crystal  case  functional  remark  lower bound on the base-10 logarithm of the uptake rate on Cu(111) relative to SiO2 at 150 °C  lower bound on the base-10 logarithm of the uptake rate on Cu(111) relative to SiO2 at 250 °C  upper bound on log10 of the uptake-rate ratio, Cu(111) to SiO2, at 150 °C  upper bound on log10 of the uptake-rate ratio, Cu(111) to SiO2, at 250 °C
bare Cu(111) versus amorphous SiO2 with 4.1 OH per nm²  initial uptake of tetrakis(dimethylamido)hafnium after the inhibitor acetic acid (100 Pa; a layer with a one-molecule gap in each cell wherever it stays), precursor at 10 Pa  transition-state theory on r2SCAN+rVV10 (no better than guessing on published processes)  this method missed its lab check on sticking probabilities; first steps on ideal surfaces, not a film's selectivity; one patch of a glass that a learned potential made; the limits are for a further step that takes 1 s or no time; the slab has a lower form; this approach missed its lab check on selectivity; uptake on Cu(111) is rough; uptake on SiO2 is rough  -11.1  -10.8  -7.0  -6.0